Simulation summary

PBEsol on r2SCAN+rVV10 geometries gives a ferroelectric o-phase (Pca21) ZrO2 (001) layer between two grounded W (110) contacts (8 cation planes thick, bcc W strained to fit the film, abrupt single-domain model, polarization counted from cubic fluorite, with 1/2 H added for each outermost cation at its top interface, polarized toward the top interface) (remark: not checked against measurements; includes any change in the interface's reconstruction) a H uptake energy of the interface relative to the stoichiometric interface and H2 at 0 K, uncorrected of -0.70 eV per H added.
r2SCAN+rVV10 predicts that a wurtzite-type Al0.67Sc0.33N(0001) capacitor with Ti-terminated TiN(111) electrodes at zero bias (8 cation planes thick, ordered alloy with zigzag chains of the rarer cation, rock-salt TiN strained to fit the film, abrupt single-domain model, with 1/3 H added for each outermost cation at its top interface, polarized toward the top interface) (remark: not checked against measurements; the electrode is strained by up to 5.6%; includes any change in the interface's reconstruction) has a H uptake energy of the interface relative to the stoichiometric interface and H2 at 0 K, uncorrected of -1.03 eV per H added.
r2SCAN+rVV10 predicts that a shorted capacitor of polar (Pca21) Hf0.5Zr0.5O2 (001) between Ta-ended TaN(111) electrodes (8 cation planes thick, ordered alloy, rock-salt TaN strained to fit the film, abrupt single-domain model, polarization counted from cubic fluorite, with 1/2 H added for each outermost cation at its top interface, polarized toward the top interface) (remark: not checked against measurements; an electrode reconstructed; an electrode reconstructed in the reference capacitor; includes any change in the interface's reconstruction) has a H uptake energy of the interface relative to the stoichiometric interface and H2 at 0 K, uncorrected of -1.10 eV per H added.
r2SCAN+rVV10 predicts that a (001)-oriented polar orthorhombic Hf0.5Zr0.5O2 film (space group Pca2_1) between two short-circuited RuAl(110) electrodes (8 cation planes thick, ordered alloy, CsCl-type RuAl strained to fit the film, abrupt single-domain model, polarization counted from cubic fluorite, with 1/2 H added for each outermost cation at its top interface, polarized away from the top interface) (remark: not checked against measurements; includes any change in the interface's reconstruction) has a H uptake energy of the interface relative to the stoichiometric interface and H2 at 0 K, uncorrected of -0.67 eV per H added.
PBEsol with a finer k-mesh on r2SCAN+rVV10 geometries gives a shorted capacitor of polar (Pca21) ZrO2 (111) between Ru(0001) electrodes (6 cation planes thick, hcp Ru strained to fit the film, abrupt single-domain model, polarization counted from cubic fluorite, with 1/2 H added for each outermost cation at its top interface, polarized toward the top interface) (remark: not checked against measurements; includes any change in the interface's reconstruction) a H uptake energy of the interface relative to the stoichiometric interface and H2 at 0 K, uncorrected of -0.56 eV per H added.